Calculated properties

Q: What does HSE06 on r²SCAN+rVV10 geometries give for Hf0.5Zr0.5O2:Sm (12.5 cat%) in the monoclinic P21/c phase with compensating V_O on 3.12% of sites (relaxed lattice parameters and positions (zero stress), one Hf14Zr14Sm4O62 SQS, no configurational averaging) (remark: not checked against measurements; the polar phase is strongly distorted; 4f levels left out)?
A: The highest occupied level relative to that of the polar Pca2_1 phase, aligned at the anions is -0.11 eV and the CBM relative to the polar Pca21 phase's CBM, anion-aligned is -0.20 eV.

Q: What does optB88-vdW//rev-vdW-DF2 give for SiHCl2(ads) on Mo(321) (remark: the same calculation in rev-vdW-DF2 missed its lab check)?
A: The formation energy taking HCl(g), SiH4(g) and H2(g) as reference states is -4.35 eV.

Q: What does r²SCAN+rVV10 give for wurtzite AlN co-doped with Ca (16.7% of cation sites) and Zr (16.7% of cation sites) ((0001) thin film under +3% biaxial strain, one quasirandom Al32Ca8Zr8N48 supercell) (remark: not checked against measurements)?
A: The v_L along c at constant D is 7.88 km/s.

Q: What does transition-state theory on rev-vdW-DF2//r²SCAN+rVV10 give for the reaction [C4H9S]* + CoCp(CO)2 → C5H5* + [C4H9S]Co(CO)2 (CoCp(CO)2 = dicarbonyl(cyclopentadienyl)cobalt) at a full inhibitor layer of butanethiol (bound by BuSH → C4H9S* + ½ H2; 5.7 per nm²) on bare Ru(0001) slab (10 Pa gas pressure, 1.57 nm² cell) (remark: not checked against measurements; a higher saddle may lie on the way; an inhibitor lifts off the surface, over an unknown barrier; from a constrained structure, not a true saddle; includes a rearrangement of the surface; other bonds change too; the products lie above the transition state; the top may be a constrained point on the way into the layer; with estimated vibrations)?
A: The common logarithm of the net per-site reaction rate in s⁻¹ at 150 °C, competition from other reactions ignored is -29.7, the common logarithm of the net per-site reaction rate in s⁻¹ at 250 °C, competition from other reactions ignored is -24.4 and the common logarithm of the net per-site reaction rate in s⁻¹ at 350 °C, competition from other reactions ignored is -20.7.

Q: What does RPBE//rev-vdW-DF2 give for the reaction MoO(NH)* → Mo(OH)N* on Mo/N-terminated β-Mo2N(001) (remark: this method puts whole depositions too far uphill)?
A: The reaction energy E_rxn, non-interacting separate adsorbates is 0.79 eV.

Q: What does transition-state theory on rev-vdW-DF2//r²SCAN+rVV10 give for MoO2Cl2 adsorbed on a full inhibitor layer of butanoic acid (bound by nPrCOOH + NH2* → C4H7O2* + NH3; 4.3 per nm²), less one molecule per cell, on amorphous Si3N4 film surface with NH2 and NH site densities of 4.3 and 4.3 nm⁻², respectively (10 Pa gas pressure, 1.16 nm² cell) (remark: not checked against measurements; one patch of a glass that a learned potential made; the slab has a lower form; with estimated vibrations)?
A: The base-10 logarithm of the equilibrium fractional coverage of the intact adsorbate at 400 °C, without reactions is -8.7.

Task: estimate the RPBE on r²SCAN geometries result for Ni substituting for W at the unstable stacking fault for 1/2[11-1] slip on (112) in W (space group Im-3m) (remark: not checked against measurements).
Answer: ΔE_seg (site adjacent to the fault plane, nearest position, negative = segregation favored) -1.060 eV

Task: estimate the optB86b-vdW on r²SCAN geometries result for Na solute in TiAl3 (space group I4/mmm) (rich limits from the elemental reference phases or the onset of spontaneous vacancy formation, neglecting secondary compound phases) (remark: the same calculation in r2SCAN missed its lab check; this route is in doubt).
Answer: equilibrium E_a for Al-vacancy-assisted diffusion from the ground-state site, Ti-rich 2.75 eV and equilibrium activation energy Q for diffusion via Al vacancies in the Al-rich limit, measured from its lowest-energy site 4.65 eV

Task: estimate the r²SCAN+rVV10 result for Ru_3 cluster on low-cristobalite SiO2(101) with 4.9 single silanol groups per square nanometre (most stable configuration found, no reaction with the surface) (remark: this method missed its lab check; may include a change of the surface itself; rests on an intact structure that is metastable against reacting with the surface).
Answer: −E_form per atom of the adsorbed cluster, relative to isolated adatoms (positive = stable) 1.97 eV, energy required to detach a single atom from the cluster onto the bare surface as an isolated adatom 3.36 eV, ΔE per atom relative to bulk metal 3.94 eV and cluster binding energy per atom with respect to atoms in vacuum (> 0 if bound) 2.73 eV

Q: What does r²SCAN + Kubo-Greenwood on PBEsol geometries give for a random distribution of C on the N sublattice of HfN (space group Fm-3m) (N-site fraction 12%, overall site fraction 5.8/100, no phonons, direction-averaged) (remark: not checked against measurements)?
A: The residual electrical resistivity is 3.4 μΩ cm and the ρ_res/c (c = defect concentration) is 0.59 μΩ cm per % of sites.

Q: What does scalar-relativistic PBE0 give for a two-atom system of uncharged Tc and Hg in free space (lowest-energy state found, with respect to the isolated atoms) (remark: not checked against measurements)?
A: The two-body interaction energy at 0.4 Å separation is 7814.2 eV, the two-body interaction energy at 0.45 Å separation is 5442.6 eV, the two-body interaction energy at 0.5 Å separation is 3885.0 eV, the two-body interaction energy at 0.6 Å separation is 2134.1 eV, the two-body interaction energy at 0.7 Å separation is 1239.4 eV and the two-body interaction energy at 0.8 Å separation is 731.5 eV.

Task: estimate the DD-RSH-CAM result for molybdenum at the hafnium position in HfSiO4 (space group I41/amd).
Answer: distance between Mo and its nearest neighbor O in the +2 charge state 1.96 Å, Δr(Mo) from the lattice site, q = +2 0.00 Å, distance between Mo and its nearest neighbor O in the +1 charge state 2.06 Å, Δr(Mo) from the lattice site, q = +1 0.00 Å, distance between Mo and its nearest neighbor O in the 0 charge state 2.04 Å and Δr(Mo) from the lattice site, q = 0 0.19 Å

Q: What does r²SCAN+rVV10 give for lanthanum-doped Hf0.5Zr0.5O2 in the polar Pca2_1 phase, La on 6.25% of cation sites with compensating V_O on 1.56% of O sites ((111) thin film under +1% biaxial strain, one quasirandom Hf15Zr15La2O63 supercell) (remark: not checked against measurements)?
A: The lattice constant a is 5.300 Å, the unit-cell parameter b is 5.088 Å and the lattice constant c is 5.127 Å.

Q: What does HSE06+rVV10 on r²SCAN+rVV10 geometries give for one Ag atom on free-standing monolayer 1T-PtS2 with two S vacancies, one in each face and as close as they can be (remark: the same calculation in r2SCAN+rVV10 missed its lab check; the empty opening is metastable)?
A: The E_ads at the most favorable site, referenced to the isolated atom, positive for binding is 3.12 eV, the transition-state energy for penetration relative to the free atom is -1.12 eV, the energy at the global minimum site vs. adatom on the pristine sheet is -1.92 eV and the transition-state energy of through-layer migration, adatom on the pristine layer as reference is 0.08 eV.

Task: estimate the r²SCAN+rVV10 result for wurtzite AlN co-doped with Ca (8.33% of cation sites) and Hf (8.33% of cation sites) ((0001) thin film under +2% biaxial strain, one quasirandom Al40Ca4Hf4N48 supercell) (remark: this method missed its lab check).
Answer: electronic dielectric constant in the basal plane 4.64 and electronic contribution-only relative permittivity ε_∞,33, 3 ∥ c 4.86

Q: What does r²SCAN + T-matrix and Boltzmann transport give for Li on Ga's site in beta-Ga2O3 (space group C2/m) (tetrahedral Ga site, charge -2, no free-carrier scattering, 1e20 defects/cm³, averaged over directions) (remark: this method missed its lab check on dopants that give free carriers; the defect's scattering is probably a little low; the change in the bonds probably reaches beyond the atoms calculated)?
A: The 200 K lattice thermal conductivity is 26.0 W/(m K), the 400 K lattice thermal conductivity is 12.2 W/(m K) and the 600 K lattice thermal conductivity is 8.10 W/(m K).

Task: estimate the LC-ωPBE-D3(BJ)/SMD//B3LYP-D4 result for NH3-promoted Si–N hydrolysis of the silicon nitride model cluster SiF3-N(SiH3)2 in water (3 additional explicit waters, etchant concentration 1 mol/L, associative mechanism, alternative to the lowest-energy path located) (remark: this method missed its lab check; ωB97M-V's Si-N barriers are far below those from measured etch rates).
Answer: Gibbs free energy barrier at 25 °C (largest rise from the reactants or any preceding minimum) 54.3 kJ mol⁻¹

Task: estimate the LAK + Boltzmann transport with a constant mean free path result for LaCoGe3 (space group I4mm) (geometry optimized at the r²SCAN level) (remark: not checked against measurements).
Answer: orbital magnetoresistance with the field perpendicular to the current (three-axis average, field × mean free path = 100 T nm) 0.66 %, orbital magnetoresistance with the field perpendicular to the current (three-axis average, field × mean free path = 1000 T nm) 29 %, longitudinal orbital MR (three-axis average, field × mean free path = 100 T nm) 0.23 % and longitudinal orbital MR (three-axis average, field × mean free path = 1000 T nm) 8.5 %

Task: estimate the r²SCAN+rVV10 result for the reaction Al(CH3)3(g) + H* → Al(CH3)2* + CH4(g) (exchange with a surface group; the two bonds swap partners) at a surface Si atom at a step's edge on H-terminated 4H-SiC(000-1) with bilayer steps (2.62 nm² surface cell) (remark: not checked against measurements).
Answer: activation energy with respect to the adsorbed reactant 1.80 eV, saddle-point energy relative to the separated reactants 1.08 eV, E_a,rev (from adsorbed products) 1.38 eV and E_a,overall incl. desorption (largest energy increase from any state to a later one) 1.80 eV

Q: What does LAK on r²SCAN geometries give for an O atom (bonded to 2 In and 2 Ga at 1.92 to 2.28 Å) in amorphous In-Ga-O with In:Ga = 1:1 (pristine structure from quench run 1) (remark: such values missed their lab check; a learned potential made the glass)?
A: The ¹⁷O C_Q is -2.54 MHz.

Task: estimate the HSE06 on r²SCAN geometries result for an H atom (of a hydroxyl; nearest O at 0.984 and 2.04 Å; its O has In at 2.18 Å (which has 6 O), In at 2.23 Å (5 O), In at 2.36 Å (6 O)) at interstitial H (charge +1; as a hydroxyl; nearest metals In at 2.5 Å, In at 2.6 Å, In at 2.9 Å, In at 3.1 Å and In at 3.3 Å) in amorphous-phase In2O3 (remark: such values missed their lab check, which had only other elements; a learned potential made the glass; the structure isn't a minimum in HSE06).
Answer: electric quadrupole coupling constant C_Q of the ²H nucleus 0.245 MHz and quadrupolar asymmetry parameter η_Q 0.08

Q: What does r²SCAN give for the nitrogen self-interstitial adjacent to the nitrogen self-interstitial in AlN (charge state +2)?
A: The average Bader charge of 2 N atoms 0.6 Å from the defect center is -0.41 e, the QTAIM charge of a single N atom 1.7 Å away from the defect centre is -1.36 e, the QTAIM charge of a single N atom 1.8 Å away from the defect centre is -1.30 e, the QTAIM charge of a single Al atom 2.0 Å away from the defect centre is 2.38 e, the QTAIM charge of a single Al atom 2.3 Å away from the defect centre is 2.39 e and the average Bader charge of 2 Al atoms 2.7 Å from the defect center is 2.40 e.

Q: What does r²SCAN+rVV10 give for a free-standing (-111) slab of monoclinic (P21/c) Hf0.5Zr0.5O2 with 2 cation layers (bare, with alternating planes of hafnium and zirconium) (remark: not checked against measurements)?
A: The ECN of cation layer 1 from the higher-vacuum-level face is 5.8 and the ECN of cation layer 2 from the higher-vacuum-level face is 5.8.

Q: What does PBE0-D3(BJ)//ωB97X-D3(BJ) give for the gas-phase dissociation RhCp(C2H4)2 → Rh(C2H4)2 + Cp (remark: not checked against measurements)?
A: The ΔE_diss(0 K) is 3.35 eV.

Q: What does PBEsol (partly with r²SCAN force constants) + T-matrix and Boltzmann transport give for a copper interstitial in InAs (defects of charge +1 at 1 × 10²⁰ cm⁻³, no scattering by free electrons or holes) (remark: the same calculation in r2SCAN missed its lab check on dopants that give free carriers; the defect's scattering is probably a little low; the host's gap nearly or wholly closes in this functional)?
A: The average phonon-defect scattering rate at 0.5 THz is 0.073 ns⁻¹, the average phonon-defect scattering rate at 1 THz is 7.9 ns⁻¹, the average phonon-defect scattering rate at 1.5 THz is 47 ns⁻¹ and the average phonon-defect scattering rate at 2 THz is 45 ns⁻¹.

Q: What does r²SCAN give for the antipolar Pbca phase of ZrO2 with Ba substituted on 6.25% of the cation sites and 3.12% of the O sites vacant for charge compensation (relaxed lattice parameters and positions (zero stress), one Zr30Ba2O62 SQS, no configurational averaging) (remark: not checked against measurements)?
A: The calculated band gap (counting any defect levels) is 4.22 eV.

Q: What does GGA-PBEsol give for the band of the torsion of OH bonded to Si (mixed with the motion of the slab's own bonds; 6 modes per cell) on OH-functionalized Si(111) surface with one group bonded to each top-layer Si (cell area 1.2 nm²) (remark: an idealized termination)?
A: The harmonic vibrational frequency (intensity-weighted average) is 312 cm^-1.

Q: What does RPBE//r²SCAN+rVV10 give for the etch step *NbO + *Cl → NbOCl(g) (the Nb is an adatom, and takes Cl from the terrace) on Nb(110) whose terrace holds 3.3 Cl atoms per nm² (1.23 nm² surface cell) (remark: not checked against measurements; its electronic state is in doubt; the open-shell product is less sure)?
A: The E_a,overall (largest rise from any state to a later one, incl. desorption) is 3.94 eV.

Task: estimate the r²SCAN+rVV10 result for the etch step (*Ge)3GeH + NH3(g) → (*Ge)2GeH(NH2) + *GeH (NH3 breaking the Ge-Ge back bond) on H-covered Ge(111) with one adatom bound to each topmost Ge (1.25 nm² surface cell).
Answer: r(Ge–N) (newly formed bond, product) 1.85 Å and r(Ge–H) (newly formed bond, product) 1.54 Å

Task: estimate the rev-vdW-DF2 result for an adlayer of SiH on Si-terminated Mo3Si(110) (1.35 nm² cell) (remark: at best metastable in rev-vdW-DF2).
Answer: work function at a coverage of 14.8 per nm² 4.48 eV and Bader net charge per adsorbed species (mean) at 14.8/nm² -0.04 e

Q: What does RPBE give for the Σ61 (650)[001] symmetric tilt grain boundary in fcc Cu (remark: the same calculation in r2SCAN missed its lab check; a lower structure may exist; may depend on the cell's size)?
A: The grain boundary energy is 0.416 J/m2.

Task: estimate the r²SCAN ΔSCF on HSE06 geometries result for an O atom (bonded to 1 B at 1.37 Å and 1 Si at 1.68 Å with an angle of 150°; bonded to the added B; 0.7 Å into the amorphous Si4O5N2 from the interface) at a Si dangling bond (backed by two N and one O) with B in place of the Si (charge 0; 1.6 Å into the amorphous Si4O5N2 from the interface) in a stack of Si4O5N2 on Si(001) (remark: atoms' shifts narrowly missed their lab check; one small model of the interface).
Answer: O 1s binding energy shift relative to the average inside the defect-free amorphous Si4O5N2 -0.57 eV